Computed values

According to optPBE-vdW, intermetallic BaCu (R-3m, No. 166) (remark: doubtful: the average over energy may be far from the value at the Fermi level itself, and can even change the other way) has a density of states within about 0.4 eV of the Fermi level of 0.793 states/eV per atom.

At the PBEsol level, a germanium atom occupying a silicon lattice site (site 3 of 3) in calcium platinum palladium silicide (Ca<sub>2</sub>PtPd<sub>3</sub>Si<sub>4</sub>) (C222, No. 21) (sublattice concentration 1/12) shows a density of states within about 0.4 eV of the Fermi level of 0.437 states/eV per atom.

According to rVV10, a neutral sulfur vacancy (site 5 of 5) in W<sub>3</sub>TaS<sub>5</sub>Se<sub>3</sub> (Cm, No. 8) (supercell size: 24 atoms) has a density of states within about 0.4 eV of the Fermi level of 0.380 states/eV per atom.

At the PBEsol level, a neutral aluminum self-interstitial in intermetallic CaCuAl (I4/mmm, No. 139) (supercell size: 30 atoms) shows a density of states within about 0.4 eV of the Fermi level of 0.406 states/eV per atom.

According to r2SCAN, Pb substituting for In in MnPd6In (P4/mmm) (1 in 4) has a density of states within about 0.4 eV of the Fermi level of 0.716 states/eV per atom, a spin polarisation near the Fermi level of -5.80 %, a net spin moment of the cell of 18.75 μB and a largest spin moment on one atom of 4.237 μB.

At the HSE06 level, a palladium atom occupying a platinum lattice site (site 2 of 3) in intermetallic La<sub>3</sub>Pt<sub>4</sub> (R-3, No. 148) (sublattice concentration 1/16) shows a density of states within about 0.4 eV of the Fermi level of 0.427 states/eV per atom.

At the HSE06 level, a neutral yttrium-on-gallium antisite in intermetallic YAu<sub>2</sub>Ga<sub>2</sub> (I4/mmm, No. 139) (supercell size: 25 atoms) shows a density of states within about 0.4 eV of the Fermi level of 0.356 states/eV per atom.

At the LDA level, a germanium atom occupying a silicon lattice site in Mo<sub>2</sub>YSi<sub>2</sub>C (P4/mmm, No. 123) (sublattice concentration 1/16) shows a density of states within about 0.4 eV of the Fermi level of 0.550 states/eV per atom.

At the LDA level, a niobium atom occupying a titanium lattice site in titanium molybdenum sulfide (TiMoS<sub>4</sub>) (P-6m2, No. 187) (25% Nb doping) (remark: doubtful: the average over energy may be far from the value at the Fermi level itself, and can even change the other way) shows a density of states within about 0.4 eV of the Fermi level of 0.334 states/eV per atom.

At the HSE12s level, a neutral lanthanum vacancy in intermetallic La<sub>2</sub>Au<sub>2</sub>Al (P4/mbm, No. 127) (supercell size: 30 atoms) shows a density of states within about 0.4 eV of the Fermi level of 0.627 states/eV per atom.

At the r2SCAN level, Sc2TeSe (P63/mmc) shows a density of states within about 0.4 eV of the Fermi level of 0.464 states/eV per atom.

At the r2SCAN level, a neutral Mg vacancy in Mg2YAg (Cmcm) (32-atom cell) shows a density of states within about 0.4 eV of the Fermi level of 0.610 states/eV per atom.

According to HISS, a scandium atom occupying a silver lattice site in silver indium selenide (AgInSe<sub>2</sub>) (R-3m, No. 166) (sublattice concentration 1/7) has a density of states within about 0.4 eV of the Fermi level of 0.142 states/eV per atom.

At the LDA level, HfZrCo2Ni2In2 (P-4m2) shows a density of states within about 0.4 eV of the Fermi level of 0.811 states/eV per atom, a spin polarisation near the Fermi level of -5.49 % and a largest spin moment on one atom of 0.362 μB.

At the HSE06 level, Ga6Al2N5As3 (P1) shows a density of states within about 0.4 eV of the Fermi level of 0.027 states/eV per atom.

According to r2SCAN, a neutral gallium vacancy (4-fold site) in intermetallic SrRh<sub>4</sub>Ga<sub>6</sub> (P-6m2, No. 187) (supercell size: 33 atoms) has a density of states within about 0.4 eV of the Fermi level of 0.433 states/eV per atom.